First-principles data

Cs<sub>3</sub>Ag<sub>3</sub>As<sub>2</sub> [R-3m]
functional: mTASK
hole mass (harmonic mean over directions): 1.579 m_e

TaNbO<sub>5</sub> [Cc], point defect Re<sub>Ta</sub>, 1 in 4
functional: DFT-HSE06
substitution energy: 5.74 eV

Ti5Ge3 [Fmmm], neutral Ti vacancy (14-fold site), 32-atom cell
functional: DFT-PBEsol
density of states within about 0.4 eV of the Fermi level: 1.009 states/eV per atom

Sc4FeCo3, (100) film, about 9 Å thick ({110} on the underlying cubic axes), with Ir for the outermost Co
functional: DFT-r2SCAN
net moment: 0.29 μB per atom

Sc<sub>2</sub>Te<sub>3</sub> [Immm], (0 1 0) face, 8.7 Å film
functional: DFT-HSE06
surface energy: 0.29 J/m²

Fe<sub>4</sub>CoNi<sub>15</sub> [P4/mmm], point defect Al<sub>Fe</sub> (site 1 of 2), 25% Al
functional: DFT-PBEsol
density of states within about 0.4 eV of the Fermi level: 0.944 states/eV per atom
spin polarisation near the Fermi level: -57.85 %
net spin moment of the cell: 18.75 μB
largest spin moment on one atom: 2.870 μB

InAl<sub>2</sub>BN<sub>4</sub> [P-42m], point defect Sc<sub>In</sub>, 1 in 8
functional: DFT-r2SCAN
substitution energy: -3.16 eV

Mg<sub>2</sub>Pt<sub>6</sub>B [Fm-3m]
functional: DFT-PBEsol
density of states within about 0.4 eV of the Fermi level: 0.480 states/eV per atom

AgCu<sub>5</sub> [Amm2]
functional: EAM (force field)
volume: 12.9 Å³ per atom

BiGaSe<sub>3</sub> [P2<sub>1</sub>/m], (0 1 0) face, 11.7 Å film
functional: DFT (LDA)
remark: doubtful: the cells may differ in a second way, such as a distortion that only some of them made, so their differences needn't come from the stated change
ionization potential: 5.53 eV

BaMg<sub>2</sub>P<sub>2</sub>O<sub>8</sub> [R-3], point defect As<sub>P</sub>, 25% As
functional: DFT-r2SCAN
calculated widest gap near the Fermi level: 5.435 eV
calculated gap between filled and empty levels: 5.435 eV

BaWN<sub>3</sub> [C2/m], (0 1 0) face, 3.9 Å film
functional: vdW-DF-cx
electron affinity: 1.69 eV

RuCuAl<sub>3</sub> [I4mm], (1 1 0) face, 4.4 Å film
functional: DFT-r2SCAN
remark: doubtful
density of states within about 0.2 eV of the Fermi level: 0.460 states/eV per atom

K2CuBr3 [Pnma]
functional: DFT-PBEsol
calculated widest gap near the Fermi level: 1.972 eV
calculated gap between filled and empty levels: 1.972 eV

Cd2SnGeP4 [I-4], (100) surface, 11.6 Å film
functional: DFT-HSE06
electron affinity: 3.82 eV

Yb<sub>2</sub>PdIr<sub>3</sub> [R-3m]
functional: SevenNet-l3i5 (machine-learned potential)
remark: doubtful: the cell and its end members may not have kept one structure
energy of mixing from YbIr2 and YbPd2 in the Fd-3m structure: 69.42 meV/atom